First-principles data

formula  symmetry  case  theory  ⁶⁷Zn quadrupolar coupling constant CQ [MHz]  ∫(ρ↑ − ρ↓) dV over the atom's Voronoi cell [electrons]
InGaZnO4  P2/m  N on O's site next to a vacancy of In, Ga and Zn ordered in rows, charge +1, spin 1/2, on the In site with 6 O at a mean 2.19 Å and the O site with 1 Ga and 3 In at a mean 2.15 Å, about C1 symmetry, nucleus: Zn with 4 O at 1.93 to 2.16 Å, 3.84 Å from the atom with the most spin  DD-PBE0 on HSE06 geometries  31.3  0.003